compound & system & functional & remark & segregation energy from the film's middle (negative if favorable) [eV per Nb] \\
\hline
a free-standing (-111) film of 6 cation layers cut from monoclinic (P21/c) HfO2 & bare, doped with 1 Nb for Hf and 1 N for O per 44 Å² cell, dopants in the outermost cation layer & one-shot HSE06 on r2SCAN+rVV10 orbitals and geometries & the same calculation in r2SCAN+rVV10 missed its lab check & -0.513 \\